Calculated properties

YRh2Sn (I4/mmm) / vdW-DF2 / atomic volume: 20.2 Å³ per atom
BaSrPH (P6₃mc) / r²SCAN (remark: without LO-TO splitting) / ω_max(Γ): 904 cm-1
Pb5Te3SSe (Cm) / GGA-PBEsol / frequency of the lowest Γ-point optical mode (negative values denote imaginary frequencies): 31.70 cm-1
indium aluminum antimonide (InAl₄Sb₅) (Imm2) / PET-OMAD-S (machine-learned potential) / E_f: -0.11 eV atom⁻¹
BeCdSn₂SbAs₃ (Cm), (001) biaxial strain, ε_∥ = -3.6%, ε_⊥ = 0 / HISS / calculated smallest direct gap: 0.927 eV / strain energy: 33.61 meV/atom / direction-averaged in-plane stress σ_ip (positive for tension): -6.208 GPa
Rh₃Ir intermetallic (Pm-3m), uniaxial strain ε = -1.5% along [001] / r²SCAN / frequency of the lowest Γ-point optical mode (negative values denote imaginary frequencies): 154.8 cm-1
ScCu₄Zn intermetallic (F-43m) / SCAN+rVV10 / E_f: -0.26 eV atom⁻¹
cesium tin chloride (CsSnCl₃) (I4/mcm) / SCAN+rVV10 / average electron effective mass: 0.20 m0
Ba₅TeSe₄ (Immm) / MACE-MPA-0 (machine-learned potential) / compression modulus: 37 GPa
rock salt ScS (Fm-3m), uniaxial strain ε = -0.75% along [001] / PET-MAD-S 1.6 (machine-learned potential) (remark: without LO-TO splitting) / ω_max(Γ): 340 cm-1
hafnium aluminum silicide (HfAl₂Si) (I4/mmm) / HSE / E_f: -0.42 eV atom⁻¹
Hg5SSe4 (I-4m2) / GGA-PBEsol / second-order elastic constant C44: 21.79 GPa / ν_VRH: 0.376 / polycrystalline P-wave velocity: 3.008 km s⁻¹ / polycrystalline transverse sound velocity: 1.341 km s⁻¹ / Debye temperature (elastic): 148.2 K